First-principles data

orthorhombic MgCd<sub>3</sub>Ga<sub>5</sub> (Fmm2) by vdW-DF3-opt2 → heat of formation 0.00 eV atom⁻¹
TaWReS<sub>6</sub>, 2D slab by DFT (PBEsol) → VBM depth below vacuum 5.73 eV
tetragonal Sr<sub>2</sub>CoO<sub>2</sub>Br<sub>2</sub> (I4/mmm), P atom occupying an O lattice site, 1 out of 10 by DFT-LDA (remark: doubtful: it includes the strain energy of another functional's geometry) → substitution energy E<sub>sub</sub> 5.41 eV
InGa3Se4 (P63mc) by HSE06+D3(BJ) → computed maximum gap around the Fermi energy 1.557 eV, computed E<sub>LUMO</sub> − E<sub>HOMO</sub> 1.557 eV
tetragonal NbRh (P4/mmm), Na atom occupying a Nb lattice site, 1 out of 16 by r2SCAN meta-GGA (remark: doubtful) → substitution energy E<sub>sub</sub> 2.28 eV
monoclinic Mg<sub>6</sub>InGa<sub>5</sub> (C2/m), (010) surface, 6.4 Å thick by HSE06 hybrid DFT → electronic DOS in a window of about ±0.2 eV centered on the Fermi energy 0.396 states/eV per atom
hexagonal NaBeP (P6<sub>3</sub>/mmc), (11-20) surface, 7.3 Å thick by SOGGA → specific surface energy 1.09 J m⁻²
triclinic LaMnAl<sub>11</sub> (P-1), Zn atom occupying an Al lattice site (next to 10 Al), 1 out of 22 by HSE06 hybrid DFT → substitution energy E<sub>sub</sub> -0.10 eV